When an O atom (bonded to 3 In and 1 Zn at 2.08 to 2.37 Å) in amorphous InGaZnO4 with a low mass density of 5.24 g cm⁻³ (defect-free quenched configuration #5) is calculated with r²SCAN with semicore states (remark: such values missed their lab check; a learned potential made the glass), the quadrupole coupling C_Q of ¹⁷O is 4.01 MHz.

When an O atom (bonded to 1 Ga and 2 Zn at 1.86 to 2.06 Å) in amorphous In-Ga-Zn oxide (In:Ga:Zn = 1:1:2) (defect-free, quenched sample 3) is calculated with HSE06 on r²SCAN geometries (remark: such values missed their lab check; a learned potential made the glass), the quadrupole coupling C_Q of ¹⁷O is 3.86 MHz.

We ran HSE06 on r²SCAN geometries on an O atom (bonded to 1 In, 1 Ga and 1 Zn at 1.81 to 2.15 Å) in amorphous In-Ga-Zn oxide (In:Ga:Zn = 2:1:2) (defect-free, quenched sample 3) (remark: such values missed their lab check; a learned potential made the glass) and found that its quadrupole coupling C_Q of ¹⁷O is 5.33 MHz.

We ran LAK on r²SCAN geometries on an O atom (bonded to 1 In, 2 Ga and 1 Zn; 2.89 Å from the defect) at an O vacancy holding one H (charge -1; as H on metal; the missing O was bonded to 2 In and 2 Ga; nearest metals In at 2.0 Å, In at 2.3 Å, Ga at 2.3 Å, Ga at 2.3 Å and In at 2.9 Å) in amorphous In-Ga-Zn oxide (In:Ga:Zn = 3:2:1) (remark: such values missed their lab check; a learned potential made the glass; it may ionize in a larger cell; metals trap two of the electrons, and in HSE06 such forms are almost never as stable as charge +1) and found that its quadrupole coupling C_Q of ¹⁷O is 2.92 MHz.

We ran r2SCAN on an O atom (bonded to 3 In and 1 Zn at 2.01 to 2.23 Å) in amorphous In-Ga-Zn oxide (In:Ga:Zn = 3:1:2) (defect-free, quenched sample 4) (remark: such values missed their lab check; a learned potential made the glass) and found that its quadrupole coupling C_Q of ¹⁷O is -1.68 MHz and its field-gradient asymmetry η is 0.48.

When an O atom (bonded to 3 Ga; 3.17 Å from the defect) at an O vacancy holding one H (charge -1; as H on metal; the missing O was bonded to 1 In and 3 Ga; nearest metals In at 2.0 Å, Ga at 2.1 Å, Ga at 2.2 Å, Ga at 2.4 Å and Ga at 3.2 Å) in a-InGaO (In:Ga = 1:2) is calculated with HSE06 on r²SCAN geometries (remark: such values missed their lab check; a learned potential made the glass; metals trap two of the electrons, and in HSE06 such forms are almost never as stable as charge +1), the quadrupole coupling C_Q of ¹⁷O is 4.43 MHz.

We ran r2SCAN on an O atom (bonded to 1 In and 3 Ga; 3.86 Å from the defect) at interstitial H (charge -1; as H on metal; nearest metals Zn at 1.7 Å, Ga at 1.9 Å, Ga at 2.5 Å, Ga at 2.8 Å and Zn at 3.1 Å) in amorphous In-Ga-Zn oxide (In:Ga:Zn = 1:2:1) (remark: such values missed their lab check; a learned potential made the glass; usually not the lowest form at this charge; includes a lasting rearrangement of the glass) and found that its quadrupole coupling C_Q of ¹⁷O is 2.85 MHz and its field-gradient asymmetry η is 0.86.

When an O atom (bonded to 2 In and 1 Zn; to 3 In and 1 Zn without the defect; 1.81 Å from the defect) at interstitial H (charge -1; as a hydroxyl; nearest metals In at 2.5 Å, Zn at 2.5 Å, In at 2.9 Å, Zn at 3.0 Å and In at 3.2 Å) in amorphous 2:2:1 indium-gallium-zinc oxide is calculated with LAK on r²SCAN geometries (remark: such values missed their lab check; a learned potential made the glass; metals trap two of the electrons, and in HSE06 such forms are almost never as stable as charge +1; includes a lasting rearrangement of the glass), the quadrupole coupling C_Q of ¹⁷O is -3.23 MHz.

When an O atom (bonded to 2 In and 1 Ga; 2.49 Å from the defect) at an O vacancy holding one H (charge +1; as H on metal; the missing O was bonded to 2 In and 2 Ga; nearest metals In at 2.2 Å, Ga at 2.4 Å, Ga at 2.4 Å, In at 2.8 Å and Ga at 3.4 Å) in amorphous In-Ga oxide (In:Ga = 1:1) is calculated with r2SCAN (remark: such values missed their lab check; a learned potential made the glass), the quadrupole coupling C_Q of ¹⁷O is 5.33 MHz and the field-gradient asymmetry η is 0.49.

We ran LAK on r²SCAN geometries on an O atom (bonded to 3 In and 1 Ga at 1.86 to 2.46 Å) in amorphous 5:1:3 indium-gallium-zinc oxide (defect-free quenched configuration #4) (remark: such values missed their lab check; a learned potential made the glass) and found that its quadrupole coupling C_Q of ¹⁷O is 2.96 MHz.

When an O atom (bonded to 3 In; 3.18 Å from the defect) at interstitial H (charge -1; as a hydroxyl; nearest metals Zn at 2.5 Å, In at 2.6 Å, In at 2.6 Å, In at 3.0 Å and In at 3.3 Å) in amorphous 10:1:1 indium-gallium-zinc oxide is calculated with HSE06 on r²SCAN geometries (remark: such values missed their lab check; a learned potential made the glass; it may ionize in a larger cell; metals trap two of the electrons, and in HSE06 such forms are almost never as stable as charge +1), the quadrupole coupling C_Q of ¹⁷O is 5.60 MHz.

When an O atom (bonded to 2 Ga and 1 Zn; 3.78 Å from the defect) at interstitial H (charge -1; as a hydroxyl; nearest metals Zn at 2.4 Å, In at 2.7 Å, In at 2.8 Å, Ga at 2.8 Å and Ga at 3.0 Å) in amorphous 1:3:2 indium-gallium-zinc oxide is calculated with HSE06 on r²SCAN geometries (remark: such values missed their lab check; a learned potential made the glass; it may ionize in a larger cell; metals trap two of the electrons, and in HSE06 such forms are almost never as stable as charge +1), the quadrupole coupling C_Q of ¹⁷O is 5.13 MHz.